Computed values

a parallel bilayer of CaI2 in AbC CaB stacking (sites labeled bottom to top, uppercase for anions and lowercase for cations) was studied in HSE06-D3(BJ) on r²SCAN+rVV10 geometries (remark: not checked against measurements; sensitive to the layer spacing, which this method didn't relax), where its interlayer sliding energy measured from the AbC AbC registry equals 113.33 meV per unit cell.